DFT results

gaseous Nb(NMe2), name: (dimethylamido)niobium
functional: PBE0-D3(BJ)//ωB97X-D3(BJ)
remark: not checked against measurements
vertical ionization potential: 6.28 eV
first adiabatic ionization energy: 6.07 eV
vertical first electron affinity: 0.33 eV
adiabatic electron affinity: 0.37 eV
vertical detachment energy of the anion: 0.37 eV

gaseous CH3F, name: fluoromethane
functional: CCSD(T)//ωB97X-D3(BJ)
vertical ionization potential: 13.37 eV
first adiabatic ionization energy: 12.51 eV

gaseous Mo(iPrCp), name: (isopropylcyclopentadienyl)molybdenum
functional: r²SCAN-D4//ωB97X-D3(BJ)
vertical ionization potential: 6.01 eV

gaseous HfHF3, name: trifluorohydridohafnium
functional: r²SCAN-D4//ωB97X-D3(BJ)
remark: not checked against measurements
vertical ionization potential: 11.80 eV
first adiabatic ionization energy: 10.92 eV
adiabatic electron affinity: 0.28 eV
vertical detachment energy of the anion: 1.71 eV

gaseous MoCp2H2, name: bis(cyclopentadienyl)dihydridomolybdenum
functional: PBE0-D3(BJ)//ωB97X-D3(BJ)
remark: not checked against measurements
vertical ionization potential: 6.27 eV
first adiabatic ionization energy: 6.10 eV

gaseous Ir(allyl)(CO)2, name: (allyl)dicarbonyliridium
functional: ωB97M-V//ωB97X-D3(BJ)
remark: not checked against measurements
vertical ionization potential: 8.02 eV
first adiabatic ionization energy: 7.83 eV
vertical first electron affinity: 0.27 eV
adiabatic electron affinity: 0.55 eV
vertical detachment energy of the anion: 0.83 eV

gaseous Ru(CO)3(OH2), name: aquatricarbonylruthenium
functional: r²SCAN-D4//ωB97X-D3(BJ)
remark: not checked against measurements
vertical ionization potential: 7.84 eV
first adiabatic ionization energy: 7.11 eV
vertical first electron affinity: 0.76 eV
adiabatic electron affinity EA_ad (anion fragments into a weakly bound complex): 1.38 eV
VDE (fragmented anion, loosely held together): 2.57 eV

gaseous Ge(OH)2, name: dihydroxogermanium
functional: B2GP-PLYP-D3(BJ)//ωB97X-D3(BJ)
remark: not checked against measurements
vertical ionization potential: 10.26 eV
first adiabatic ionization energy: 9.68 eV
adiabatic electron affinity: 0.04 eV
vertical detachment energy of the anion: 0.49 eV

gaseous InHMe2, name: hydridodimethylindium
functional: ωB97M-V//ωB97X-D3(BJ)
remark: not checked against measurements
vertical ionization potential: 9.36 eV
first adiabatic ionization energy: 8.38 eV
adiabatic electron affinity: 0.28 eV
vertical detachment energy of the anion: 0.97 eV

gaseous Ge(O)H2, name: dihydridooxogermanium
functional: ωB97M-V//ωB97X-D3(BJ)
vertical ionization potential: 10.02 eV

gaseous VBr3, name: vanadium tribromide
functional: ωB97M-V//ωB97X-D3(BJ)
remark: not checked against measurements; unsure, as CCSD(T) disagrees
vertical ionization potential: 9.47 eV
first adiabatic ionization energy: 9.20 eV

gaseous WCl5(NHMe2), name: pentachloro(dimethylamine)tungsten
functional: ωB97M-V//ωB97X-D3(BJ)
remark: not checked against measurements; far from the other functionals
vertical ionization potential: 8.42 eV
first adiabatic ionization energy: 8.24 eV

gaseous SiH3(hfac), name: (hexafluoroacetylacetonato)silane
functional: r²SCAN-D4//ωB97X-D3(BJ)
remark: not checked against measurements
vertical ionization potential: 10.08 eV
adiabatic ionisation potential (AIP) for forming the cation as weakly bound fragments: 9.06 eV
vertical first electron affinity: 1.27 eV
adiabatic electron affinity: 2.24 eV
vertical detachment energy of the anion: 2.78 eV

gaseous Ru(EtCp)Et(CO)2, name: dicarbonyl(ethyl)(ethylcyclopentadienyl)ruthenium
functional: PBE0-D3(BJ)//ωB97X-D3(BJ)
remark: not checked against measurements
vertical ionization potential: 7.89 eV
first adiabatic ionization energy: 7.44 eV
adiabatic electron affinity: 0.21 eV
vertical detachment energy of the anion: 1.11 eV

gaseous RuBr4, name: ruthenium tetrabromide
functional: PBE0-D3(BJ)//ωB97X-D3(BJ)
remark: not checked against measurements
vertical ionization potential: 8.91 eV
first adiabatic ionization energy: 8.90 eV
vertical first electron affinity: 2.98 eV

gaseous LaO, name: lanthanum monoxide
functional: PBE0-D3(BJ)//ωB97X-D3(BJ)
remark: not checked against measurements
vertical ionization potential: 5.43 eV
first adiabatic ionization energy: 5.28 eV
vertical first electron affinity: 0.95 eV

gaseous AlFI, name: fluoroiodoaluminium
functional: ωB97M-V//ωB97X-D3(BJ)
remark: not checked against measurements
vertical ionization potential: 8.49 eV
vertical first electron affinity: 1.95 eV
adiabatic electron affinity: 2.52 eV
vertical detachment energy of the anion: 2.89 eV

gaseous Se(SiMe3), name: (trimethylsilyl)selenium
functional: B2GP-PLYP-D3(BJ)//ωB97X-D3(BJ)
remark: not checked against measurements
vertical ionization potential: 8.65 eV
first adiabatic ionization energy: 8.39 eV
vertical first electron affinity: 2.17 eV
adiabatic electron affinity: 2.40 eV
vertical detachment energy of the anion: 2.62 eV

gaseous Rh(dmae), name: (2-dimethylaminoethoxo)rhodium
functional: B2GP-PLYP-D3(BJ)//ωB97X-D3(BJ)
remark: not checked against measurements; a ground state's spin is unsure; spin-contaminated
vertical ionization potential: 6.49 eV

gaseous iBu, name: isobutyl radical
functional: B2GP-PLYP-D3(BJ)//ωB97X-D3(BJ)
remark: not checked against measurements
vertical ionization potential: 8.25 eV
adiabatic ionization potential with rearrangement of the cation: 6.46 eV
vertical detachment energy of the anion: 0.39 eV

gaseous TiEtCl2, name: dichloro(ethyl)titanium
functional: B2GP-PLYP-D3(BJ)//ωB97X-D3(BJ)
remark: not checked against measurements
vertical ionization potential: 7.66 eV
first adiabatic ionization energy: 7.45 eV
vertical first electron affinity: 0.75 eV
adiabatic electron affinity including structural rearrangement of the anion: 1.38 eV
VDE of the rearranged anion: 1.81 eV

gaseous W(CO)5(NH3), name: amminepentacarbonyltungsten
functional: PBE0-D3(BJ)//ωB97X-D3(BJ)
remark: not checked against measurements
vertical ionization potential: 7.69 eV
first adiabatic ionization energy: 7.58 eV
vertical first electron affinity: 0.81 eV
adiabatic electron affinity: 0.97 eV
vertical detachment energy of the anion: 1.05 eV

gaseous CoCl2(NHMe2), name: dichloro(dimethylamine)cobalt
functional: r²SCAN-D4//ωB97X-D3(BJ)
remark: not checked against measurements
vertical ionization potential: 8.52 eV
first adiabatic ionization energy: 8.28 eV
vertical first electron affinity: 1.35 eV
adiabatic electron affinity EA_ad (anion fragments into a weakly bound complex): 1.51 eV

gaseous SiF(NMe2)2, name: bis(dimethylamido)fluorosilicon
functional: r²SCAN-D4//ωB97X-D3(BJ)
remark: not checked against measurements
vertical ionization potential: 7.25 eV
first adiabatic ionization energy: 5.96 eV
vertical first electron affinity: 0.31 eV
adiabatic electron affinity: 1.14 eV
vertical detachment energy of the anion: 1.73 eV